DFT results

We ran r2SCAN, for the best-conducting or the mean polarisation on CsRu$_{2}$Sb$_{2}$ in I4/mmm (remark: above a zero of ε1 at 1.15 eV that is too damped to count) and found that its lowest plasmon excitation energy (polarization-averaged or polarized along the best-conducting direction) is 19.09 eV. We ran r2SCAN, for the best-conducting or the mean polarisation on MgPt2Al4 in R-3m and found that its lowest plasmon excitation energy (polarization-averaged or polarized along the best-conducting direction) is 2.03 eV. When YGa in Cmcm is calculated with r2SCAN+rVV10, for the best-conducting or the mean polarisation, the lowest plasmon excitation energy (polarization-averaged or polarized along the best-conducting direction) is 13.48 eV. We ran r2SCAN+rVV10, for the best-conducting or the mean polarisation on GeNb$_{3}$S$_{6}$ in P6$_{3}$/mcm and found that its lowest plasmon excitation energy (polarization-averaged or polarized along the best-conducting direction) is 0.85 eV. We ran r2SCAN, for the best-conducting or the mean polarisation on Li$_{2}$PtAl in F$\bar{4}$3m and found that its lowest plasmon excitation energy (polarization-averaged or polarized along the best-conducting direction) is 7.74 eV. We ran r2SCAN, for the best-conducting or the mean polarisation on Ni$_{2}$InSn$_{3}$ in Fmm2 (remark: above a zero of ε1 at 2.58 eV that is too damped to count) and found that its lowest plasmon excitation energy (polarization-averaged or polarized along the best-conducting direction) is 14.44 eV. When Li$_{2}$Zr$_{5}$Se$_{8}$ in C2/m is calculated with r2SCAN, for the best-conducting or the mean polarisation, the lowest plasmon excitation energy (polarization-averaged or polarized along the best-conducting direction) is 1.97 eV. When YTe7 in Pm-3m is calculated with r2SCAN, for the best-conducting or the mean polarisation, the lowest plasmon excitation energy (polarization-averaged or polarized along the best-conducting direction) is 17.46 eV. When CaAc$_{2}$Te$_{7}$ in Cmmm is calculated with r2SCAN+rVV10, for the best-conducting or the mean polarisation, the lowest plasmon excitation energy (polarization-averaged or polarized along the best-conducting direction) is 2.38 eV. We ran r2SCAN, for the best-conducting or the mean polarisation on ordered Ba$_{0.5}$Sr$_{0.5}$Ga$_{2}$ in P6/mmm and found that its lowest plasmon excitation energy (polarization-averaged or polarized along the best-conducting direction) is 2.19 eV. When RhAuAl$_{4}$ in I4$_{1}$/amd is calculated with r2SCAN, for the best-conducting or the mean polarisation, the lowest plasmon excitation energy (polarization-averaged or polarized along the best-conducting direction) is 16.85 eV. When LiNbTe$_{2}$ in P$\bar{3}$m1 is calculated with r2SCAN, for the best-conducting or the mean polarisation (remark: above a zero of ε1 at 0.99 eV that is too damped to count), the lowest plasmon excitation energy (polarization-averaged or polarized along the best-conducting direction) is 17.60 eV.